K4HgCS (R3m), -1% biaxial strain in the (0001) plane / DFT (PBEsol) / computed smallest direct gap 0.413 eV
Ba3ZrTi2O9 (P4/mmm), -2.4% biaxial strain in the (001) plane / WC / computed smallest direct gap 1.973 eV
PdTe2, atomically thin sheet / DFT (PBEsol) / computed smallest direct gap 1.303 eV
rhombohedral AlGa3P3As (R3m) / DFT (PBEsol) / computed smallest direct gap 1.375 eV
rhombohedral GaIn2ScO6 (R3), (0001)-plane biaxial strain: -3.6% / DFT (LDA) / computed smallest direct gap 2.694 eV
ZrGe3O8 (C222), -3% biaxial strain in the (100) plane / HSE06@PBE / computed smallest direct gap 4.475 eV
kalsilite (KAlSiO4) (P63), +2% biaxial strain in the (0001) plane / GLLB-SC / computed smallest direct gap 8.534 eV
tetragonal GaLaSrO4 (I4mm) / DFT (PBE) / computed smallest direct gap 3.604 eV
monoclinic ZrGeSi2O8 (C2/m), under an applied pressure of 4 GPa / DFT (PBEsol) / computed smallest direct gap 3.025 eV
monoclinic GeZrO4 (P21/m), uniaxial [010] strain of +2%, laterally clamped / HSE06@PBE / computed smallest direct gap 5.810 eV
rhombohedral RbAsF6 (R-3), under an applied pressure of 12 GPa / GLLB-SC / computed smallest direct gap 8.711 eV
monoclinic HgCd5S6 (Cm), (001)-plane biaxial strain: +1.5% / DFT (PBEsol) / computed smallest direct gap 0.583 eV